DFT results

r2SCAN+SOC gives NbTiCAs (space group P6_3mc, no. 186) a formation energy from the elements of -0.96 eV per atom.

r2SCAN+D3(BJ) gives BiSb3SeTe5 (space group Cm) a volume per atom of 32.5 Å3/atom.

DFT (r2SCAN) gives AgSrSi (space group P6_3/mmc, no. 194) (using the SrCuSi cell parameters) (remark: doubtful: the average over energy may be far from the value at the Fermi level itself, and can even change the other way) a D(E) averaged from about 0.2 eV below to about 0.2 eV above EF of 0.449 states/eV per atom.

DFT (r2SCAN) predicts that Pb2SnIn3Sb3 (space group R3, no. 146) has a formation energy from the elements of -0.04 eV per atom.

PET-OMat-S (machine-learned potential) gives Al4NAs2P (space group R3m) (remark: without LO-TO splitting) a maximum zone-center phonon frequency (no LO-TO splitting) of 668 cm-1.

DFT (r2SCAN) predicts that SnZn2PdBa (space group Imm2, no. 44) (external pressure of 2 GPa) has a D(E) averaged from about 0.2 eV below to about 0.2 eV above EF of 0.354 states/eV per atom.

DFT (r2SCAN) predicts that AgPtLa2 (space group P4/mmm, no. 123) has a volume per atom of 26.0 Å3/atom.

SCAN gives InZnZrHf (space group P4mm, no. 99) (remark: doubtful: it includes the strain energy of another functional's geometry) a formation energy from the elements of -0.33 eV per atom.